Simulation summary

According to r2SCAN, the (010) surface of CsBiMo2O8 (cesium bismuth molybdate) [Pccm] has a surface energy σ of 0.2 J m⁻².

According to r2SCAN+rVV10, a (201)-oriented Rb4AsBr3 surface [P2_1] has a surface energy σ of 0.2 J m⁻².